{"formula": "polar Pca2_1 ZrO2(001) slab between the (110) faces of two tungsten electrodes shorted together", "case": "8 cation planes thick, bcc W strained to fit the film, abrupt single-domain model, polarization counted from cubic fluorite, with 1/2 O added and 1/2 H added for each outermost cation at its top interface, polarized away from the top interface", "xc": "LDA on r2SCAN+rVV10 geometries", "remark": "not checked against measurements; includes any change in the interface's reconstruction", "energy change from the stoichiometric interface (relative to O2 and H2 at 0 K, uncorrected) [eV per OH added]": -4.99}
{"formula": "polar Pca2_1 ZrO2(111) slab between the (0001) faces of two ruthenium electrodes shorted together", "case": "6 cation planes thick, hcp Ru strained to fit the film, abrupt single-domain model, polarization counted from cubic fluorite, with 1/2 O added and 1/2 H added for each outermost cation at its top interface, polarized away from the top interface", "xc": "PBEsol on r2SCAN+rVV10 geometries", "remark": "not checked against measurements; includes any change in the interface's reconstruction", "energy change from the stoichiometric interface (relative to O2 and H2 at 0 K, uncorrected) [eV per OH added]": -2.65}
{"formula": "polar Pca2_1 ZrO2(001) slab between the (110) faces of two molybdenum electrodes shorted together", "case": "8 cation planes thick, bcc Mo strained to fit the film, abrupt single-domain model, polarization counted from cubic fluorite, with 1/2 O added and 1/2 H added for each outermost cation at its top interface, polarized toward the top interface", "xc": "r2SCAN+rVV10", "remark": "not checked against measurements; includes any change in the interface's reconstruction", "energy change from the stoichiometric interface (relative to O2 and H2 at 0 K, uncorrected) [eV per OH added]": -4.84}
{"formula": "polar Pca2_1 HfO2(111) slab between the (0001) faces of two ruthenium electrodes shorted together", "case": "6 cation planes thick, hcp Ru strained to fit the film, abrupt single-domain model, polarization counted from cubic fluorite, with 1/2 O added and 1/2 H added for each outermost cation at its top interface, polarized toward the top interface", "xc": "r2SCAN+rVV10", "remark": "not checked against measurements; includes any change in the interface's reconstruction", "energy change from the stoichiometric interface (relative to O2 and H2 at 0 K, uncorrected) [eV per OH added]": -3.28}